{"formula": "Pt2 Te3", "sg": "R-3m, rhombohedral", "case": "r²SCAN geometry", "xc": "HSE06 + Boltzmann transport with a constant mean free path", "remark": "the same calculation in r2SCAN missed its lab check; without dispersion, so weakly bound layers or chains may lie too far apart; so anisotropic that a polycrystal's value can lie far from the mean", "low-field ordinary Hall constant at 295 K for a field applied along the a direction (positive if hole-like) [×10⁻¹⁰ m³/C]": 8.77, "low-field ordinary R_H (295 K, H ∥ c) [×10⁻¹⁰ m³/C]": 7.53, "ordinary Hall coefficient R_0 in the weak-field limit at 295 K, averaged over directions (negative for electron-like carriers) [×10⁻¹⁰ m³/C]": 8.36}
{"formula": "the gas-phase dissociation SeH(NEtMe) → SeH + NEtMe", "xc": "B2GP-PLYP-D3(BJ)//ωB97X-D3(BJ)", "remark": "not checked against measurements", "bond cleavage energy at 0 K [eV]": 1.98}
{"formula": "CsCl-type RhAl(110) with 15.9 O atoms per nm², deposited at random and annealed", "case": "mean of 2 samples, 100 Å² surface cell", "xc": "r2SCAN meta-GGA", "remark": "not checked against measurements; a wider cell would probably scatter more", "k∥-conserving fraction of electron reflection": 0.67, "interband reflection fraction for electrons": 0.20}
{"formula": "gas-phase reaction TiH(OtBu)3 → Ti(OtBu)2 + tBuOH", "xc": "transition-state theory on r2SCAN-D4//PBE0-D3(BJ)", "remark": "not checked against measurements; the saddle lies below the separated products; the program warned about an electronic state; the products need a change of spin", "log10 of the HPL rate constant k∞ in s⁻¹ at 200 °C": -13.3, "log10 of the HPL rate constant k∞ in s⁻¹ at 300 °C": -8.5, "log10 of the HPL rate constant k∞ in s⁻¹ at 400 °C": -5.1}
{"formula": "β-gallium(III) oxide", "case": "complex of a fluorine dopant on an oxygen site and a nitrogen dopant on an oxygen site, charge 0, on the O site with 3 Ga at 1.84 to 1.94 Å and the O site with 4 Ga at 1.87 to 2.07 Å, atom: N with 4 Ga at 1.88 to 1.97 Å, part of the defect", "xc": "PBEsol ΔSCF on r2SCAN geometries", "remark": "such values missed their lab check", "N 1s binding energy minus that of nitrogen substituting for oxygen in charge state -1 [eV]": 0.72}
{"formula": "entrance-channel complex of the gas-phase ScBr3 + SiH3N(CH3)2 → Sc(N(CH3)2)Br2 + SiH3Br exchange reaction", "case": "singlet state", "xc": "ωB97X-D3(BJ)", "separation of the silicon and bromine atoms between which the reaction forms a bond [Å]": 3.59, "Si-Br Mayer bond order (bond formed by the reaction)": 0.03}
{"formula": "amorphous SiO2 with 4.1 OH per nm²", "case": "inhibitor layer of phenol (bound by phenol + OH* → C6H5O* + H2O), 1.45 nm² cell", "xc": "HSE06-D3(BJ)//r2SCAN+rVV10", "remark": "r2SCAN+rVV10 missed its lab check on layers' densities and losses; one patch of a glass that a learned potential made; the slab has a lower form; this layer may not form", "differential reaction energy per molecule between coverages of 0 and 0.7 nm⁻² [eV]": -0.39, "differential reaction energy per molecule between coverages of 0.7 and 1.4 nm⁻² [eV]": -0.15, "differential reaction energy per molecule between coverages of 1.4 and 2.1 nm⁻² [eV]": -0.07, "differential reaction energy per molecule between coverages of 2.1 and 2.8 nm⁻² [eV]": -0.33, "differential reaction energy per molecule between coverages of 2.8 and 3.4 nm⁻² [eV]": -0.34, "differential reaction energy per molecule between coverages of 3.4 and 4.1 nm⁻² [eV]": 0.24}
{"formula": "the reaction Ir(cyclo[CCHCHCHCH])(CO)2* → Ir(CO)2* + cyclo[CCHCHCHCH]* on Al/Ir-terminated IrAl(110)", "xc": "r2SCAN+rVV10//rev-vdW-DF2", "remark": "the same calculation in rev-vdW-DF2 missed its lab check", "intrinsic activation energy of the surface step, from the adsorbed reactant [eV]": 1.16}
{"formula": "reaction MoCp(CO)2(NO)(g) + 3/2 O2(g) → Mo(s) + HCN(g) + 6 CO(g) + 2 H2(g)", "xc": "r2SCAN+rVV10//rev-vdW-DF2", "remark": "this method missed its lab check, putting depositions too far uphill", "reaction energy (electronic) [eV]": 1.12, "ΔG_rxn (200 °C, each gas at 1 bar) [eV]": -4.20, "ΔG_rxn (300 °C, each gas at 1 bar) [eV]": -5.15, "ΔG_rxn (400 °C, each gas at 1 bar) [eV]": -6.11}
{"formula": "nitrogen substituting for oxygen in amorphous indium gallium oxide with In:Ga = 1:1", "case": "at the oxygen site bound to gallium at 1.84 and 1.85 Å and to indium at 2.18 Å before defect formation", "xc": "HSE06 hybrid DFT", "remark": "a learned potential made the glass; not checked against measurements, and a related check on crystals missed; a single hole may be bound too weakly; one site in one model", "donor level (+1/0) below E_c [eV]": 1.55, "acceptor level (0/−1) below E_c [eV]": 1.06, "donor level (+1/0) above E_v [eV]": 1.00, "acceptor level (0/−1) above E_v [eV]": 1.50}
{"formula": "loss of one H atom from adsorbed C2H2 to the surface, forming CHC* and H*, on Si-terminated TiSi2 (C54) (111)", "xc": "RPBE//rev-vdW-DF2", "remark": "not checked against measurements", "reaction energy with each species adsorbed separately [eV]": 0.86}
{"formula": "HfO2", "sg": "Pca21", "case": "vacancy of Hf, net spin 0 μB at charge 0 and 1 μB at charge -1", "xc": "r2SCAN meta-GGA", "remark": "the same atoms are lower as another defect; a lower electronic state was found; such values missed their lab check", "energy released on relaxing charge state 0 from the equilibrium geometry of charge state -1 to its own [eV]": 1.37, "energy released on relaxing charge state -1 from the equilibrium geometry of charge state 0 to its own [eV]": 3.83}
{"formula": "COH adsorbed on the Co (0001) facet", "xc": "rev-vdW-DF2", "shortest C–Co bond length between adsorbate and surface [Å]": 1.85, "r(C–O) within the adsorbate [Å]": 1.34, "r(O–H) within the adsorbate [Å]": 0.98}
{"formula": "a-InZnO (In:Zn = 1:5)", "case": "O atom (bonded to 1 In and 3 Zn; 3.46 Å from the defect) at interstitial H (charge -1; as a hydroxyl; nearest metals Zn at 2.4 Å, Zn at 2.5 Å, Zn at 2.5 Å, Zn at 2.6 Å and Zn at 2.7 Å)", "xc": "LAK on r2SCAN geometries", "remark": "such values missed their lab check; a learned potential made the glass; metals trap two of the electrons, and in HSE06 such forms are almost never as stable as charge +1; includes a lasting rearrangement of the glass", "oxygen-17 quadrupolar coupling C_Q [MHz]": -1.79}
{"formula": "intermediate in the aqueous oxidation of the Si-Si bond of SiH-Si under the dimer of a nine-atom cage cut from Si(100) and capped with H (a cluster model of silicon) by H2O2", "case": "3 further explicit waters, etchant at 1 mol/L, multistep oxidation; at this point: with the bond whole", "xc": "B3LYP-D4/C-PCM", "Si-Si bond distance (bond to the leaving group) [Å]": 2.374}
{"formula": "hexagonal close-packed ruthenium", "case": "migration of the Re_Ru–Vac_Ru pair, path: the lowest for long-range travel", "xc": "RPBE", "remark": "a rival form or path lies close; the same calculation in PBEsol missed its lab check", "pressure derivative of the migration barrier, dE_m/dP [Å³]": 2.8, "∂E_m/∂ε_biax in the (001) plane, tensile strain positive [meV/%]": -80, "lower limit over orientations of the slope of hopping barrier versus tensile strain, uniaxial loading along [100] [meV/%]": -57, "maximum strain derivative of the migration barrier over orientations, uniaxial stress along [100] (tensile strain positive) [meV/%]": 23}
{"formula": "insertion reaction Ga(CH3)3 + SiF2 → Ga(SiF2CH3)(CH3)2 in the gas phase", "xc": "ωB97X-D3(BJ)", "gallium–carbon distance across the broken bond in the product [Å]": 3.68, "Mayer bond order between the formerly bonded Ga and C atoms in the product": 0.00, "length of the newly formed Ga–Si bond in the product [Å]": 2.41, "Mayer bond order between the newly bonded Ga and Si atoms in the product": 0.90, "length of the newly formed Si–C bond in the product [Å]": 1.85, "Mayer bond order between the newly bonded Si and C atoms in the product": 1.12}
{"formula": "rutile magnesium fluoride", "sg": "P4_2/mnm, tetragonal", "case": "interstitial phosphorus", "xc": "DD-RSH-CAM", "remark": "a lower state may be missing; an unsure finite-size correction; the host's gap may be too wide; this method missed its lab check", "transition level (+5/+3) above E_v [eV]": 6.26, "transition level (+5/+3) below E_c [eV]": 7.94}
{"formula": "free-standing (-101) slab of monoclinic (P21/c) Hf0.5Zr0.5O2 with 8 cation layers", "case": "alternating Hf and Zr planes, -3% biaxial strain, clean surfaces", "xc": "LDA on r2SCAN+rVV10 geometries", "remark": "not checked against measurements", "E_surf (mean of both faces, relative to the equally strained crystal) [J m-2]": 1.6, "total energy referenced to the zero-strain bulk monoclinic phase (space group P21/c) [meV per cation]": 447.3, "excess energy of the equally strained parent bulk over the zero-strain bulk monoclinic polymorph (P21/c) [meV per cation]": 27.7, "abs(E_vac(top face) − E_vac(bottom face)) [eV]": 0.00}
{"formula": "amorphous In-Ga-Zn-O (In:Ga:Zn = 1:3:2)", "case": "Zn atom (bonded to 4 O at 1.92 to 2.03 Å), defect-free quenched configuration #5", "xc": "r2SCAN meta-GGA", "remark": "such values missed their lab check; a learned potential made the glass", "QCC C_Q for Zn-67 [MHz]": 15.2, "EFG asymmetry parameter η": 0.87}
{"formula": "TiN (100), bare", "case": "MoCl5 adsorbed on a full inhibitor layer of 1-hexyne (bound by BuCCH → C6H9* + ½ H2; 5.6 per nm²), cell footprint 1.78 nm²", "xc": "transition-state theory on rev-vdW-DF2//r2SCAN+rVV10", "remark": "not checked against measurements; it binds more strongly between the inhibitors; the adsorbed precursor is ionized, so this holds only at about one per cell; with estimated vibrations", "Arrhenius activation energy for molecular desorption (400 °C) [eV]": 0.82, "log10 of the first-order rate constant for molecular desorption in s⁻¹ at 250 °C": 9.0, "log10 of the first-order rate constant for molecular desorption in s⁻¹ at 400 °C": 10.7, "log10 of the first-order rate constant for molecular desorption in s⁻¹ at 550 °C": 11.8}
{"formula": "Si-N bond scission by aqueous HF in Si(NHSiH3)2(NH2)-NH2 (a model cluster for Si3N4)", "case": "plus 3 explicit H2O, etchant conc. 1 M, proceeding associatively on a path other than the lowest found", "xc": "LC-ωPBE-D3(BJ)/SMD//B3LYP-D4", "remark": "this method missed its lab check; ωB97M-V's Si-N barriers are far below those from measured etch rates", "largest free energy barrier at 25 °C measured from the reactants or any preceding minimum [kJ mol⁻¹]": 23.7}
{"formula": "bare W(110) vs. a-SiO2 (4.1 OH/nm²)", "case": "initial uptake of HfCl4 after the inhibitor tris(dimethylamino)(methyl)silane (100 Pa; a layer with a one-molecule gap in each cell wherever it stays), p_precursor = 10 Pa", "xc": "transition-state theory on rev-vdW-DF2//r2SCAN+rVV10 (no better than guessing on published processes)", "remark": "this method missed its lab check on sticking probabilities; first steps on ideal surfaces, not a film's selectivity; one patch of a glass that a learned potential made; the slab has a lower form; this approach missed its lab check on selectivity; uptake on SiO2 may be too high; uptake on W(110) may be too high", "decadic logarithm of the uptake rate ratio r(W(110))/r(SiO2) at 150 °C": 0.0, "decadic logarithm of the uptake rate ratio r(W(110))/r(SiO2) at 250 °C": 0.0, "decadic logarithm of the uptake rate ratio r(W(110))/r(SiO2) at 350 °C": 0.3}
{"formula": "gas-phase dissociation ZnCl(dmp) → Zn(dmp) + Cl", "case": "dmp: 3-dimethylaminopropyl", "xc": "r2SCAN-D4//ωB97X-D3(BJ)", "remark": "not checked against measurements", "bond cleavage energy at 0 K [eV]": 4.87}
{"formula": "Rh2 Si1", "sg": "Pnma, orthorhombic", "case": "rhodium–silicon divacancy", "xc": "r2SCAN meta-GGA", "remark": "not checked against measurements; a lower path may exist", "migration volume for diffusion along [100] [Å³]": -0.6, "ν_0 (Vineyard), a-axis hop [THz]": 85, "magnitude of the imaginary frequency at the saddle point for migration along a [THz]": 3.4}
{"formula": "β-silicon nitride", "case": "complex of a magnesium dopant on a silicon site and interstitial hydrogen, charge 0, spin 1/2, about Cs symmetry, nucleus: Si with 4 N at 1.73 to 1.74 Å, 3.33 Å from the atom with the most spin, mean of 2 alike", "xc": "PBEsol on HSE06 geometries", "remark": "the isotropic part lacks core polarization", "²⁹Si a_iso [MHz]": 3.86, "²⁹Si anisotropic hyperfine parameter b (with A∥ = a + 2b) [MHz]": -0.47}
{"formula": "adsorbed SiH3(NiPr2) on the distorted bare c-TaN(100) surface", "case": "adsorbed without dissociation, 0.65/nm²", "xc": "vdW-DF2", "remark": "the thin slab distorts; the surface is metastable, as it has a lower form; at best metastable, as a reacted form is lower in r2SCAN+rVV10", "shortest bond from adsorbate Si to surface N [Å]": 1.78}
{"formula": "the 180° domain wall on (100) in polar orthorhombic (Pca21) ZrO2", "case": "with the tetragonal pattern reversed and the polar layers in register, at -1% biaxial strain across the polar axis", "xc": "LDA on r2SCAN+rVV10 geometries", "remark": "not checked against measurements", "domain-wall energy [mJ/m²]": 191.4, "activation energy for concerted one-step motion of the full wall with oxygen crossing the cation plane [mJ/m²]": 41.3}
{"formula": "Mo in place of one Al atom in the top plane of the Al-terminated Al3Ti(110) surface", "xc": "rev-vdW-DF2", "remark": "this method missed its lab check on pure metals", "substitutional energy of Mo at the Al site (μ_Mo and μ_Al from the pure solids) [eV]": 1.99, "energy of segregation from the corresponding site 5.4 Å deep to this site (negative if favorable) [eV]": 0.71}
{"formula": "the reaction SiH2OCH(CH2N(CH3)2)(CH3)* → dmap* + SiH2* on Si-terminated NiSi2(111)", "case": "dmap: 1-dimethylamino-2-propoxide", "xc": "rev-vdW-DF2", "remark": "not checked against measurements", "reaction energy with each species adsorbed separately [eV]": -0.02}
{"formula": "the gas-phase reaction Al(EtCp)(CH3)2 → AlH(CH3)2 + cyclo[C(CHCH3)CHCHCHCH]", "xc": "transition-state theory on r2SCAN-D4//PBE0-D3(BJ) with Lindemann falloff", "remark": "the same calculation in ωB97M-V missed its lab check on main-group rates; the saddle lies below the separated products; a bond opens before this saddle, over an unknown barrier", "decadic logarithm of the maximum rate coefficient in s⁻¹ at 300 °C in 100 Pa of N2": -0.8}
{"formula": "bare Ag(111)", "case": "ordered monolayer of the thiol C6H6S (R-SH → RS* + ½ H2, R = phenyl), 3.97 molecules per nm², 2 per cell", "xc": "r2SCAN+rVV10 on rev-vdW-DF2 geometries", "remark": "this kind of calculation missed its lab check; without the metal adatoms that real thiolates bind; such changes were mostly too negative", "change in work function after coating (Δφ) [eV]": -0.48}